First-principles data

GaInO4Zn in R3m, As interstitial, ordered approximant, 1e20 defects/cc, each with charge +3, excl. free-carrier scattering, directional avg. by r²SCAN + T-matrix and Boltzmann transport (remark: this method missed its lab check on dopants that give free carriers; the defect's scattering is probably a little low; the real, disordered material conducts heat much less well; rough, as an atom is too loosely held to be harmonic) → κL (300 K, massless defect, IFC perturbation only) 12.1 W/m-K
alpha-Ga2O3 in R-3c, Mg interstitial, charge +2, defect conc. 1E20 cm-3, w/o free-carrier scattering by r²SCAN + T-matrix and Boltzmann transport (remark: this method missed its lab check on dopants that give free carriers; the defect's scattering is probably a little low) → κ_lat perpendicular to c at 300 K 13.2 W/m-K, κph(300 K) along c 14.0 W/m-K
zincblende BP, F atom occupying a P lattice site, defect charge -1, spin moment 1 μB, off-site F configuration, n_def = 1×10²⁰ cm⁻³, scattering by free carriers excluded by r²SCAN + T-matrix and Boltzmann transport (remark: this method missed its lab check on dopants that give free carriers; leaves out scattering by the defect's spin or reorientation) → lattice thermal conductivity at 300 K with defect scattering from the mass difference only 408 W/m-K, lattice thermal conductivity κL at 300 K including only the force-constant perturbation of the defect 142 W/m-K
wurtzite AlN in P63mc, Si atom occupying a N lattice site, defect conc. 1E20/cm3, q = +1, 2 unpaired e⁻, directional avg., excl. free-carrier scattering by PBEsol (partly with r²SCAN force constants) + T-matrix and Boltzmann transport (remark: the same calculation in r2SCAN missed its lab check on dopants that give free carriers; leaves out scattering by the defect's spin or reorientation; from a small supercell, whose images affect the defect strongly; sensitive to a small gap between the defect's levels) → lattice thermal conductivity at 300 K with defect scattering from the mass difference only 278 W/m-K
β-N4Si3, Hf atom occupying a Si lattice site, defect charge -2, conc. 1E20 cm-3, w/o free-carrier scattering, directional avg. by HSE06 (partly with r²SCAN force constants) + T-matrix and Boltzmann transport (remark: the same calculation in r2SCAN missed its lab check on dopants that give free carriers; the defect's scattering is probably a little low; this method makes the pure crystal's conductivity far too high) → lattice thermal conductivity κL at 300 K including only the force-constant perturbation of the defect 77.7 W/m-K
wurtzite GaN in P63mc, Co atom occupying a Ga lattice site, direction-averaged, defect charge +2, carrier-phonon scattering not included by r²SCAN + T-matrix and Boltzmann transport (remark: this method missed its lab check on dopants that give free carriers; the defect's scattering is probably a little low; the change in the bonds probably reaches beyond the atoms calculated) → κL at 300 K with 1 × 10¹⁷ defects/cm³ 240 W/m-K, phonon thermal conductivity at 300 K and a defect density of 1 × 10¹⁸ cm⁻³ 238 W/m-K, phonon thermal conductivity at 300 K and a defect density of 1 × 10¹⁹ cm⁻³ 222 W/m-K, lattice thermal conductivity at 300 K for a defect concentration of 1 × 10²⁰ cm⁻³ 161 W/m-K, κ_lat(300 K) at a defect concentration of 1×10²¹ cm⁻³ 89.1 W/m-K
diamond cubic Si in Fd-3m, Ta interstitial, defect charge +2, spin moment 3 μB, phonon-electron scattering not included by PBEsol (partly with r²SCAN force constants) + T-matrix and Boltzmann transport (remark: the same calculation in r2SCAN missed its lab check on dopants that give free carriers; leaves out scattering by the defect's spin or reorientation) → κL at 300 K with 1 × 10¹⁷ defects/cm³ 130 W/m-K, phonon thermal conductivity at 300 K and a defect density of 1 × 10¹⁸ cm⁻³ 123 W/m-K, phonon thermal conductivity at 300 K and a defect density of 1 × 10¹⁹ cm⁻³ 91.4 W/m-K, lattice thermal conductivity at 300 K for a defect concentration of 1 × 10²⁰ cm⁻³ 41.0 W/m-K
α-Al2O3, Zr atom occupying an Al lattice site, charge-neutral paramagnetic centers with 1 unpaired electron, N_def = 1×10^20 cm^-3 by PBEsol (partly with r²SCAN force constants) + T-matrix and Boltzmann transport (remark: the same calculation in r2SCAN missed its lab check; leaves out scattering by the defect's spin or reorientation; sensitive to a small gap between the defect's levels) → κ_lat perpendicular to c at 300 K 25.5 W/m-K, κph(300 K) along c 25.1 W/m-K
ZnTe in F-43m, Sb on Te's site, charge -1, no free-carrier scattering by PBEsol (partly with r²SCAN force constants) + T-matrix and Boltzmann transport (remark: the same calculation in r2SCAN missed its lab check on dopants that give free carriers; the defect's scattering is probably a little low; the change in the bonds probably reaches beyond the atoms calculated) → κL at 300 K with 1 × 10¹⁷ defects/cm³ 21.6 W/m-K, phonon thermal conductivity at 300 K and a defect density of 1 × 10¹⁸ cm⁻³ 21.6 W/m-K, phonon thermal conductivity at 300 K and a defect density of 1 × 10¹⁹ cm⁻³ 21.5 W/m-K, lattice thermal conductivity at 300 K for a defect concentration of 1 × 10²⁰ cm⁻³ 20.4 W/m-K, κ_lat(300 K) at a defect concentration of 1×10²¹ cm⁻³ 14.9 W/m-K
4H-CSi, Cl atom occupying a C lattice site, 4H crystal, h site of the C sublattice, uncharged defect, spin 2S = 1, mean over all directions by PBEsol (partly with r²SCAN force constants) + T-matrix and Boltzmann transport (remark: the same calculation in r2SCAN missed its lab check; leaves out scattering by the defect's spin or reorientation; from a small supercell, whose images affect the defect strongly) → κL at 300 K with 1 × 10¹⁷ defects/cm³ 424 W/m-K, phonon thermal conductivity at 300 K and a defect density of 1 × 10¹⁸ cm⁻³ 412 W/m-K, phonon thermal conductivity at 300 K and a defect density of 1 × 10¹⁹ cm⁻³ 337 W/m-K, lattice thermal conductivity at 300 K for a defect concentration of 1 × 10²⁰ cm⁻³ 189 W/m-K, κ_lat(300 K) at a defect concentration of 1×10²¹ cm⁻³ 85.9 W/m-K
zincblende GaSb in F-43m, Ta atom occupying a Ga lattice site, neutral charge state, spin moment 2 μB, defect density 1×10²⁰ cm⁻³ by r²SCAN + T-matrix and Boltzmann transport (remark: this method missed its lab check; leaves out scattering by the defect's spin or reorientation) → lattice thermal conductivity at 300 K with defect scattering from the mass difference only 21.8 W/m-K, lattice thermal conductivity κL at 300 K including only the force-constant perturbation of the defect 22.8 W/m-K
zincblende AlSb, S atom occupying a Sb lattice site, q = +1, without phonon-carrier scattering by r²SCAN + T-matrix and Boltzmann transport (remark: this method missed its lab check on dopants that give free carriers; the defect's scattering is probably a little low) → κL at 300 K with 1 × 10¹⁷ defects/cm³ 62.6 W/m-K, phonon thermal conductivity at 300 K and a defect density of 1 × 10¹⁸ cm⁻³ 61.0 W/m-K, phonon thermal conductivity at 300 K and a defect density of 1 × 10¹⁹ cm⁻³ 51.5 W/m-K, lattice thermal conductivity at 300 K for a defect concentration of 1 × 10²⁰ cm⁻³ 31.0 W/m-K, κ_lat(300 K) at a defect concentration of 1×10²¹ cm⁻³ 12.7 W/m-K